{"compound": "tetragonal CaCuBN", "space_group": "P4/nmm", "system": "point defect V(Cu)×, cell size N_atoms = 32", "method": "hybrid DFT (HSE06)", "electronic density of states near the Fermi level (within about 0.4 eV) [states/eV per atom]": 0.233}
{"compound": "PrSn3", "system": "film, in (111) orientation,, film thickness ~8 Å", "method": "DFT-LDA", "remark": "doubtful", "electronic density of states near the Fermi level (within about 0.2 eV) [states/eV per atom]": 3.236}